First-principles data

r2SCAN+rVV10 predicts that Zr(BH4)4 (P-43m) has a net moment of 0.00 μB/atom.
DFT-r2SCAN predicts that Lu2HgF8 (Cm, no. 8) has a net moment of 0.00 μB/atom.